{"formula": "TaZrCN", "sg": "P4/mmm", "case": "S substituting for N, 1 in 8", "xc": "PBEsol", "substitution energy [eV]": 2.67}